Computed values

WSi2 (I4/mmm), randomly distributed W vacancies, 37% of W sites, equivalent to 12.2 per 100 total lattice sites by GGA-PBEsol (remark: many defects may have changed form on relaxing; a cell changed shape, which a film might not allow) => minimum interatomic distance r_min for W-W pairs 3.03 Å, shortest W–Si distance 2.46 Å, minimum interatomic distance r_min for Si-Si pairs 2.24 Å